With r2SCAN+rVV10, we obtain for an O atom (bonded to H and C, and to Zn of the surface; donating an H bond to O) of intact adsorbed iPrOH on bare amorphous InGaZnO4 (coverage 0.86 per nm²) (remark: one small patch, and a learned potential made the glass) a d(O–H) of 1.01 angstrom, a d(O–C) of 1.46 angstrom, an O–Zn bond length to the surface of 2.01 angstrom, a H-bond distance between its own H and the accepting O atom of 1.64 angstrom and a Δz above the uppermost heavy atom of the adsorbate-free surface of 0.1 angstrom.
With DFT-r2SCAN, we obtain for GaAs (gallium monoarsenide) in F-43m, no. 216 (pure shear stress on the (111) plane in the [11-2] direction) a τ_true(γ = 1.4%) of 0.53 GPa, a τ_true(γ = 3.5%) of 1.31 GPa, a τ_true(γ = 7%) of 2.45 GPa, a τ_true(γ = 10.5%) of 3.43 GPa, a τ_true(γ = 14%) of 4.26 GPa and a τ_true(γ = 17.5%) of 4.94 GPa.
Calculations on outdiffusion of boron at the CoSi2(111) surface with Si termination (B areal density 2.0 nm⁻², from the energetically preferred site 2.58–5.16 Å below the surface to that in the top 2.58 Å) with BEEF-vdW + harmonic transition-state theory on rescaled rev-vdW-DF2 geometries and vibrations (remark: not checked against measurements; the thin clean slab is slightly more stable with its upper planes slid) yield a log₁₀ k (T = 200 °C, k in s⁻¹) of 8.6, a log₁₀ k (T = 300 °C, k in s⁻¹) of 9.4 and a log₁₀ k (T = 400 °C, k in s⁻¹) of 10.0.
With r2SCAN+rVV10, we obtain for a surface W atom (bonded to 10 W, and to Ga of the adsorbate; level with the adsorbate-free surface's top heavy atom; one of 3 alike) beside reacted GaMe3 (split into CH3Ga (on W) and 2 × CH3 (on W)) on uncovered (110) face of tungsten (0.88 nm⁻² coverage) (remark: other products may be lower) a smallest bond length d(W–W) of 2.68 angstrom, a largest bonded W–W distance of 3.27 angstrom and a tungsten–gallium bond distance to the adsorbate of 2.57 angstrom.
With RPBE//r2SCAN+rVV10, we obtain for a rearranged form of bare β-Si3N4(0001), after replacing 2 N by 3 O at 0.7 places per nm² (A = 1.50 nm² per surface cell) an E_vac(modified) − E_vac(unmodified), each relative to the potential deep in the slab of 0.06 eV.
With HSE06 (partly with r2SCAN force constants) + T-matrix, we obtain for Zn_i in corundum (aluminum(III) oxide) (defect charge of +2) (remark: not checked against measurements; the defect's scattering is probably a little low; a weak resonance can come from the cell's size) a resonance frequency for phonon scattering of 4.4 THz.
With DFT-HSE06, we obtain for Y_i in Si (elemental silicon) (charge +2, spin 1/2, about C3v symmetry, nucleus: Y with 10 Si at 2.55 to 2.87 Å, part of the defect and with the most spin) a site spin magnetisation (Voronoi-cell integration) of 0.194 electrons, a s-projected spin magnetization within the atom's PAW sphere of 0.003 electrons, an integrated p spin density inside the atomic PAW sphere of 0.013 electrons, a d-projected spin magnetization within the atom's PAW sphere of 0.179 electrons and a f component of the site's PAW-sphere spin magnetisation of 0.001 electrons.
Calculations on Mo on Ti's site in Pb2ZrTiO6 in R3m (with the pure elements as reservoirs) with DFT-HSE06 (remark: a hybrid suits this metal reservoir poorly; not checked against measurements) yield an energy of defect formation with the Fermi level at the gap centre of 3.63 eV, a ground-state defect charge for EF − EV = Eg/2 of 2 e, a defect formation energy ΔHD,q (q = +2, EF = EV) of -0.30 eV, a defect formation energy ΔHD,q (q = +1, EF = EV) of 1.83 eV, a defect formation energy ΔHD,q (q = 0, EF = EV) of 4.34 eV and a defect formation energy ΔHD,q (q = -1, EF = EV) of 7.00 eV.
Calculations on the reaction Ru(tmm)(CO)3 → Ru(CO)3* + tmm* (Ru(tmm)(CO)3 = tricarbonyl(trimethylenemethane)ruthenium) at a full inhibitor layer of 1-octanethiol (bound by OctSH → C8H17S* + ½ H2; 6.1 per nm²), less one molecule per cell, on clean (111) facet of Cu (lateral cell area 1.48 nm², under 10 Pa of gas) with transition-state theory on optB88-vdW//r2SCAN+rVV10 (remark: not checked against measurements; from a constrained structure, not a true saddle; the final products' energy is unknown; the inhibitors move aside, over an unknown barrier; with estimated vibrations) yield a log₁₀ of the net reaction rate per surface site (s⁻¹) at 150 °C, side reactions ignored of -37.0, a log₁₀ of the net reaction rate per surface site (s⁻¹) at 250 °C, side reactions ignored of -30.0 and a log₁₀ of the net reaction rate per surface site (s⁻¹) at 350 °C, side reactions ignored of -25.2.
With ωB97M-V//ωB97X-D3(BJ), we obtain for electron attachment to an isolated TeCl(NCO) molecule with dissociation into neutral TeCl and the NCO⁻ anion (remark: not checked against measurements) a thermodynamic threshold energy at 0 K of -1.06 eV.
With RPBE//rev-vdW-DF2, we obtain for the reaction Ti(CH3CH(CH3)O)3N* → Ti(CH3CH(CH3)O)2N* + CH3CH(CH3)O* on N/Ti-terminated TiN(100) (remark: this method puts whole depositions too far uphill) a ΔE_rxn (species adsorbed separately) of 0.11 eV.
Calculations on the isolated neutral Ar–Rb diatomic system (lowest-energy electronic state found) with scalar-relativistic r2SCAN yield an E_HOMO at R = 1.1 Å of -2.36 eV, an E_HOMO at R = 1.2 Å of -2.43 eV, an E_HOMO at R = 1.3 Å of -3.14 eV, an E_HOMO at R = 1.4 Å of -2.95 eV, an E_HOMO at R = 1.5 Å of -2.69 eV and an E_HOMO at R = 1.6 Å of -2.52 eV.
With rev-vdW-DF2 on r2SCAN+rVV10 geometries, we obtain for one Xe atom in low-density amorphous SiO2 network (bottleneck of one cell, ring = 9 Si + 9 O, d(bottleneck center–nearest atom) = 2.56 Å in the unperturbed host, guest–host d_min = 2.98 Å for Xe···O) (remark: not checked against measurements; the glass is a bond-switching model) an Ea for permeation (highest transition state on the easiest route through the glass vs. the free gas) of 0.50 eV and an Ea for diffusion (highest transition state on the easiest route through the glass vs. the most stable site) of 0.83 eV.
Calculations on CH3CH2CHC* dissociation to CH3CHCHC* + H* at the (111) surface of rhodium with harmonic transition-state theory on RPBE//rev-vdW-DF2 yield a log10 k_fwd (s⁻¹) at 200 °C of 4.4, a log10 k_fwd (s⁻¹) at 300 °C of 5.9, a log10 k_fwd (s⁻¹) at 400 °C of 6.9 and a log10(k_rev/s⁻¹) at 300 °C, per site at unit coverages of 7.5.
With HSE06 on r2SCAN geometries, we obtain for an O atom (bonded to 2 In and 1 Ga; 2.80 Å from the defect) at interstitial H (charge -1; as H on metal; nearest metals In at 1.9 Å, In at 1.9 Å, In at 2.8 Å, In at 3.0 Å and In at 3.3 Å) in amorphous indium gallium oxide with an atomic In:Ga ratio of 2:1 (remark: such values missed their lab check; a learned potential made the glass; usually not the lowest form at this charge; includes a lasting rearrangement of the glass) a NQCC C_Q for ¹⁷O of 3.71 MHz.
Calculations on an In atom (with a share of the trapped electrons; neighbours O at 2.07, 2.18 and 2.22 Å; nearest metal In at 2.84 Å; 1.69 Å from the defect) at an O vacancy (charge 0; the missing O was bonded to 4 In; nearest metals In at 1.7 Å, In at 1.8 Å, In at 2.5 Å, Zn at 2.9 Å and In at 2.9 Å) in amorphous indium zinc oxide with an atomic In:Zn ratio of 1:2 with DFT-r2SCAN (remark: not checked against measurements; a learned potential made the glass; includes a lasting rearrangement of the glass; with the core hole its sign may differ) yield an In 1s BE shift (initial state only) vs. mean In BE of the defect-free film of 0.52 eV and an In 1s binding energy shift without final-state effects, relative to the same atom in the absence of the defect of 0.38 eV.
With DFT-r2SCAN, we obtain for Mn_i in zinc-blende Si0.5Ge0.5 in F-43m, no. 216 (chemically ordered alloy, total spin moment of 5 μ_B in the +2 charge state and 4 μ_B in the +1 charge state) a generalized coordinate change ΔQ, charge states +2/+1 of 1.28 amu^½ Å and a largest shift in atomic position between the relaxed +2 and +1 charge states of 0.08 angstrom.
With HSE06 on r2SCAN geometries, we obtain for an O atom (bonded to 2 In and 2 Zn at 1.98 to 2.21 Å) (the lower in coupling of 2 such) in non-crystalline In–Ga–Zn oxide with [In]:[Ga]:[Zn] = 3:1:2 (pristine, quenched model 2) (remark: such values missed their lab check; a learned potential made the glass) a NQCC C_Q for ¹⁷O of -1.79 MHz.
With r2SCAN ΔSCF on r2SCAN+rVV10 geometries, we obtain for a surface Ti atom (bonded to 8 Si, and to Cl and Al of the adsorbate; 0.1 Å above the adsorbate-free surface's top heavy atom) beside intact adsorbed AlCl3 on clean (001) face of TiSi2 in the C54 structure (0.64 nm⁻² coverage) (remark: its lab check passed, but had no case like this; the thin slab distorts; the surface is metastable, as it has a lower form; its calibration, in a metal, may not carry over; at best metastable, as a reacted form is lower; a bond of the surface opens) a Ti 2p3/2 core-level binding energy relative to EF (calibrated against one experimental peak) of 454.20 eV.
Calculations on gaseous Ge(SiMe3)Cl3⁻ (doublet, anion of: trichloro(trimethylsilyl)germane) with ωB97X-D3(BJ) yield an E_ZPE of 3.131 eV.
Calculations on GaEt3 adsorbed on bare Co(0001) (molecular adsorption, coverage 1.19 nm⁻²) with r2SCAN+rVV10 (remark: at best metastable, as a reacted form is lower in r2SCAN+rVV10) yield a shortest bond length between an Ga atom of the adsorbate and an Co atom of the surface of 2.56 angstrom, a largest change in Ga-C bond length on adsorption of 0.081 angstrom and a largest change in C-H bond length on adsorption of 0.032 angstrom.
With r2SCAN+rVV10, we obtain for a full inhibitor layer of acetic acid (bound by AcOH + OH* → C2H3O2* + H2O) on Cu2O(100) with 5.6 bridging OH per nm² (a model of copper's native oxide) (1.43 nm² cell, 5.6 molecules per nm²) a highest occupied state of the slab referenced to the vacuum level of -4.36 eV and a slab CBM position on the absolute (vacuum) energy scale of -3.40 eV.
Calculations on the [1-11] step on the (110) surface of WSi2 (tungsten silicide) (C11b structure, unreconstructed, one layer high, from the vicinal (3 2 -1) surface with terraces 9.8 Å wide, second lowest-energy edge termination in PBEsol at midway chemical potentials, whose least coordinated atom is Si with 5 neighbours, with 1 more Si atom per period than the crystal and its terraces would have) with DFT-PBEsol (remark: such dipoles came out smaller than the few measured ones) yield a step dipole per period along the edge (positive values lower the work function) of -0.480 D.
With r2SCAN+rVV10, we obtain for polar orthorhombic (Pca21) Hf0.5Zr0.5O2 with Ce on 6.25% of the cation sites (Hf15Zr15Ce2O64 SQS (one configuration), (111) film strained biaxially by +3%, collective polarization reversal, o-t-o path) (remark: the tetragonal structure is no minimum here, so the path may pass by others) a volume per cation site at the transition state of 34.96 Å³ and a theoretical energy gap (at the transition state) of 2.31 eV.
Calculations on vacancy-mediated fluorine diffusion on the oxygen sublattice in MgO (magnesium monoxide) (path: the lowest for long-range travel, charge +1) with DFT-PBEsol (remark: a rival form or path lies close; not checked against measurements) yield a lowest principal value of the migration dipole tensor, P_saddle − ⟨P_ground⟩ with the ground state averaged over its orientations (positive when it dilates the lattice) of 6.1 eV, an intermediate principal value of the saddle-point elastic dipole tensor relative to the orientation-averaged ground state (positive = expansive) of 8.9 eV and a maximum eigenvalue of the elastic dipole difference P_saddle − ⟨Pgs⟩, with ⟨ ⟩ the average over orientations (positive = expansive) of 16.1 eV.
Calculations on the reaction OH(surface) + 1/2 F2(g) → F(surface) + 1/2 O2(g) + 1/2 H2(g) on GaN(0001) with 75% of the surface Ga atoms terminated by OH and 25% by H2O, after replacement of 8.6 OH/nm² with F (A = 1.05 nm² per surface cell) with HSE06//r2SCAN+rVV10 (remark: not checked against measurements; the polar slab has an unscreened field; the starting surface has a lower form) yield a mean ΔE_rxn from zero up to this coverage of -0.53 eV.
With rev-vdW-DF2, we obtain for the reaction Al(N(CH3)3)* → Al* + N(CH3)3* on Al/Ir-terminated IrAl(110) an Al–N distance in the transition state, breaking bond of 3.55 angstrom, a magnitude of the imaginary frequency at the transition state in the rigid-slab approximation of 61 1/cm, a q_Bader(ads) at the TS of 1.15 e and a ZPE(TS) − ZPE(reactant state) of -0.07 eV.
With TASK, we obtain for gallium vacancy near the heterointerface of pseudomorphic Al0.5Ga0.5N grown on GaN(0001) (6.0 Å deep in Al0.5Ga0.5N, from interface 2 (N-polar (000-1) GaN against Al0.5Ga0.5N), 4-fold N coordinated) (remark: one site in one model; a nearby site is lower; a lower state of another sort isn't counted; the same calculation in HSE06 missed its lab check) a -2/-3 trap level above the GaN valence band edge of 1.42 eV.
With DFT-r2SCAN, we obtain for H interstitial in an amorphous In-Sn mixed oxide (In:Sn = 9:1 by moles of metal) (charge state -1, H bonded to two In atoms (1.87 and 1.98 Å), closest O 2.55 Å away from H) (remark: a learned potential made the glass; this method's wavenumbers just missed their lab check) a highest H vibrational frequency in the harmonic approximation of 1431 1/cm and a q_Bader(H) of -0.44 e.
With HISS, we obtain for V_O near the a-HfO2/a-Al2O3 interface (0.5 Å from interface 2 in a-HfO2, coordinated by 1 Al and 3 Hf, EF at the a-HfO2 VBM, chemical potential referenced to O2 molecules) (remark: one site in one model; not converged with the cell's size; a lower structure may be missing; not checked against measurements) a ΔEf, charge state +2 of -2.63 eV.
Calculations on an O atom (bonded to 1 In and 2 Ga; 3.56 Å from the defect) at an O vacancy holding two H (charge +2; as one H on metal and a hydroxyl; the missing O was bonded to 3 Ga; nearest metals Ga at 1.8 Å, Ga at 2.4 Å, Ga at 2.8 Å, Ga at 2.9 Å and Ga at 3.1 Å) in non-crystalline In–Ga–Zn oxide with [In]:[Ga]:[Zn] = 1:4:1 with LAK on r2SCAN geometries (remark: such values missed their lab check; a learned potential made the glass) yield a NQCC C_Q for ¹⁷O of 3.31 MHz.
Calculations on an In atom (bonded to 5 O; 3.44 Å from the defect) at an O vacancy holding one H (charge +1; as H on metal; the missing O was bonded to 3 In; nearest metals In at 2.0 Å, In at 2.2 Å, In at 2.5 Å, Ga at 3.4 Å and In at 3.4 Å) in amorphous indium gallium oxide with an atomic In:Ga ratio of 1:1 with DFT-r2SCAN (remark: such values missed their lab check, which had only other elements; a learned potential made the glass) yield a quadrupole coupling constant C_Q of ¹¹⁵In of 378 MHz and an EFG tensor asymmetry of 0.56.